DFT results

At the HSE06 level, a (110) slab of InAlP2 in I-42d, #122 (film thickness 8.0 Å) shows a ⟨d_NN⟩ of 2.384 Å, a film thickness (nucleus to nucleus) of 6.609 Å and a smallest interatomic separation of 2.314 Å.

According to r2SCAN, a (11-20) slab of CaScCu2Ga2 in P-3m1, #164 (film thickness 8.6 Å) has a ⟨d_NN⟩ of 2.610 Å, a film thickness (nucleus to nucleus) of 6.578 Å and a smallest interatomic separation of 2.435 Å.

At the r²SCAN+D3(BJ) level, a sheet of MgSc2Br6 in C2/m (3 layers) shows a ⟨d_NN⟩ of 2.670 Å, a height difference Δz between the highest and lowest atoms of 16.32 Å and an average interlayer spacing of 6.394 Å.

At the HSE06 level, a (110) slab of beta-TaNO in P21/c, #14 (film thickness 3.5 Å) shows a ⟨d_NN⟩ of 1.910 Å, a film thickness (nucleus to nucleus) of 2.387 Å and a smallest interatomic separation of 1.866 Å.

According to r2SCAN, a (10-10) slab of Ru5Ir in P-62m, #189 (film thickness 8.1 Å) has a ⟨d_NN⟩ of 2.567 Å, a film thickness (nucleus to nucleus) of 6.549 Å and a smallest interatomic separation of 2.560 Å.

According to r2SCAN, a (101) slab of HfV2Ga4 in I4/mmm, #139 (film thickness 12.0 Å) has a ⟨d_NN⟩ of 2.541 Å, a film thickness (nucleus to nucleus) of 10.55 Å and a smallest interatomic separation of 2.413 Å.

At the HSE06 level, a (001) slab of NaAsS2 in C2/c, #15 (film thickness 5.5 Å) shows a ⟨d_NN⟩ of 2.381 Å, a film thickness (nucleus to nucleus) of 3.066 Å and a smallest interatomic separation of 2.161 Å.

According to HSE06, the (001) surface of LiTlHgTe2 in C2/m (9.1 Å film) has a ⟨d_NN⟩ of 2.910 Å, a film thickness (nucleus to nucleus) of 6.546 Å and a smallest interatomic separation of 2.801 Å.

At the r2SCAN level, a (110) slab of Hf3TaFe4 in P4/mmm, #123 (film thickness 6.5 Å) shows a ⟨d_NN⟩ of 2.642 Å, a film thickness (nucleus to nucleus) of 4.603 Å and a smallest interatomic separation of 2.548 Å.

At the PBEsol level, the (10-10) surface of K2AgNiBr6 in R-3 (6.3 Å film) shows a ⟨d_NN⟩ of 2.566 Å, a film thickness (nucleus to nucleus) of 7.125 Å and a smallest interatomic separation of 2.260 Å.

According to r²SCAN+rVV10, a two-dimensional crystal of SnGeTe2 in R3m, #160 (1 monolayer) has a ⟨d_NN⟩ of 2.847 Å, a height difference Δz between the highest and lowest atoms of 5.463 Å and a cell length a of 4.122 Å.

At the PBEsol level, a (10-11) slab of Zr6Mn7 in R-3m, #166 (film thickness 8.4 Å) (remark: doubtful) shows a ⟨d_NN⟩ of 2.505 Å and a film thickness (nucleus to nucleus) of 7.853 Å.